formula; space group; system; functional; remark; result
rhombohedral perovskite LAO; -; Ti-for-La substitution; DFT-r2SCAN; -; "distance between Ti and its nearest neighbor O in the +1 charge state 1.87 Å; distance of the Ti atom from the lattice site, charge +1 0.88 Å; distance between Ti and its nearest neighbor O in the 0 charge state 2.04 Å; distance of the Ti atom from the lattice site, charge 0 0.83 Å; distance between Ti and its nearest neighbor O in the -1 charge state 2.16 Å; distance of the Ti atom from the lattice site, charge -1 0.74 Å"
wurtzite beryllia; P63mc, #186; Ti interstitial; DD-RSH-CAM; the guest may have taken a host atom's site; "distance between Ti and its nearest neighbor O in the +3 charge state 1.79 Å; distance between Ti and its nearest neighbor O in the +2 charge state 1.90 Å; distance between Ti and its nearest neighbor O in the 0 charge state 1.97 Å"